{"formula": "AgSO4", "sg": "I-4", "case": "(100) surface, 11.7 Å film", "xc": "r2SCAN", "surface energy [J/m2]": 0.22}
{"formula": "LiNbIrAl", "sg": "F-43m", "case": "(110) surface, 10.8 Å film", "xc": "r2SCAN+SOC", "surface energy [J/m2]": 2.33}
{"formula": "Pd2Ni2AgIn5 (11-20)", "sg": "P3m1", "case": "6.6 Å thin film", "xc": "HSE06", "remark": "doubtful: it includes the strain energy of another functional's geometry", "surface energy [J/m2]": 0.97}
{"formula": "palladium monoselenide (101)", "sg": "P42/mmc", "case": "12.7 Å thin film", "xc": "PBEsol", "surface energy [J/m2]": 0.54}
{"formula": "ZrNi5Al4 (110)", "sg": "P4/mmm", "case": "6.1 Å thin film", "xc": "LDA", "remark": "doubtful: it includes the strain energy of another functional's geometry", "surface energy [J/m2]": 2.05}
{"formula": "Co3PdNi6", "sg": "P21/m", "case": "(010) surface, 7.0 Å film", "xc": "MACE-MPA-0 (machine-learned potential)", "surface energy [J/m2]": 2.33}
{"formula": "Mg2Rh6C (111)", "sg": "Fm-3m", "case": "13.6 Å thin film", "xc": "PET-OMat-S (machine-learned potential)", "surface energy [J/m2]": 1.67}
{"formula": "Ta2RuFe3 (10-10)", "sg": "P63/mmc", "case": "4.1 Å thin film", "xc": "HSE06", "remark": "doubtful: it includes the strain energy of another functional's geometry", "surface energy [J/m2]": 2.42}
{"formula": "ordered W0.5Mo0.5Ge0.5Si1.5 (010)", "sg": "Cmcm", "case": "11.9 Å thin film", "xc": "MACE-MPA-0 (machine-learned potential)", "surface energy [J/m2]": 1.95}
{"formula": "Ti3Co2Cu (11-20)", "sg": "P-3m1", "case": "8.4 Å thin film", "xc": "EAM (force field)", "surface energy [J/m2]": 1.66}
{"formula": "Ag3ZnIn8", "sg": "Pm-3m", "case": "(111) surface, 7.5 Å film", "xc": "r2SCAN+D4", "surface energy [J/m2]": 0.70}
{"formula": "MgZn2Se3 (100)", "sg": "I-4m2", "case": "10.1 Å thin film", "xc": "PET-OMat-S (machine-learned potential)", "surface energy [J/m2]": 0.35}
{"formula": "Hf2CoSi2 (010)", "sg": "C2/m", "case": "5.8 Å thin film", "xc": "PET-OMat-S (machine-learned potential)", "surface energy [J/m2]": 2.27}
{"formula": "Ga5AlP4As2", "sg": "Cm", "case": "(010) surface, 11.7 Å film", "xc": "LDA", "remark": "doubtful: it includes the strain energy of another functional's geometry", "surface energy [J/m2]": 0.86}
{"formula": "manganese disilicide (001)", "sg": "I4/mmm", "case": "11.0 Å thin film", "xc": "HISS", "remark": "doubtful: it includes the strain energy of another functional's geometry", "surface energy [J/m2]": 1.37}
{"formula": "Yb5Si3 (10-11)", "sg": "P63/mcm", "case": "4.8 Å thin film", "xc": "HISS", "remark": "doubtful: it includes the strain energy of another functional's geometry", "surface energy [J/m2]": 0.59}